Computed values

r²SCAN gives a neutral Ir vacancy (site 1 of 3) in La2Ir4ZnGe3 in P-4m2 (30-atom cell) an avg. 1NN radial relaxation around the defect (+ outward, − inward) of -0.132 Å and a greatest distance moved by any host atom of 0.169 Å.

r²SCAN predicts that a neutral C vacancy (site 4 of 5) in Ta3TiVC5 in R3m (40-atom cell) has an avg. 1NN radial relaxation around the defect (+ outward, − inward) of 0.064 Å.

r²SCAN predicts that a neutral Ag vacancy (next to 4 Ag and 8 Au) in Au7Ag5 in C2/m (36-atom cell) has an avg. 1NN radial relaxation around the defect (+ outward, − inward) of -0.045 Å and a greatest distance moved by any host atom of 0.082 Å.

r²SCAN predicts that a neutral yttrium vacancy (V_Y) in Ca₂Y₂Au₃ in R3̄m (28-atom cell) has an avg. 1NN radial relaxation around the defect (+ outward, − inward) of 0.233 Å and a greatest distance moved by any host atom of 0.326 Å.

r²SCAN gives neutral antisite silicon on the gallium sublattice (Si_Ga) (4-fold site) in La₂Pd₄Ga₃Si in C222 (30-atom cell) an avg. 1NN radial relaxation around the defect (+ outward, − inward) of -0.069 Å and a greatest distance moved by any host atom of 0.069 Å.

r²SCAN predicts that a neutral yttrium vacancy (V_Y) in YRh₇ in Fm3̄m (32-atom cell) has an avg. 1NN radial relaxation around the defect (+ outward, − inward) of -0.124 Å and a greatest distance moved by any host atom of 0.124 Å.

r2SCAN+D3(BJ) gives a neutral nitrogen vacancy (V_N) (site 2 of 2) in CoN₂O₂I in Pnma (48-atom cell) an avg. 1NN radial relaxation around the defect (+ outward, − inward) of -1.106 Å and a greatest distance moved by any host atom of 1.177 Å.

r²SCAN gives a neutral iridium vacancy (V_Ir) in Ir₂ZnAl in P4/mmm (32-atom cell) an avg. 1NN radial relaxation around the defect (+ outward, − inward) of -0.071 Å and a greatest distance moved by any host atom of 0.110 Å.

r2SCAN+D3(BJ) predicts that a neutral W vacancy in WSSe in Pnnm (24-atom cell) has an avg. 1NN radial relaxation around the defect (+ outward, − inward) of 0.019 Å and a greatest distance moved by any host atom of 0.471 Å.

HSE gives a neutral sulfur vacancy (V_S) (site 2 of 7) in Mg₄Zn₄S₇Se in Pm (32-atom cell) an avg. 1NN radial relaxation around the defect (+ outward, − inward) of -0.152 Å and a greatest distance moved by any host atom of 0.674 Å.

r²SCAN gives neutral antisite yttrium on the osmium sublattice (Y_Os) in Ra₂YOsO₆ in I4/mmm (40-atom cell) (remark: not the ground state) an avg. 1NN radial relaxation around the defect (+ outward, − inward) of 0.175 Å and a greatest distance moved by any host atom of 0.175 Å.

r²SCAN predicts that a neutral silicon vacancy (V_Si) in ordered Ge₀.₉₃₇₅Si₀.₀₆₂₅ in Cm (64-atom cell) has an avg. 1NN radial relaxation around the defect (+ outward, − inward) of -0.345 Å and a greatest distance moved by any host atom of 0.496 Å.